We ran DFT-r2SCAN on a (001) slab of LaPd4Ge2 in P4_2/mnm, tetragonal (9.8 Å film) and found that its calculated energy band gap is 0.00 eV.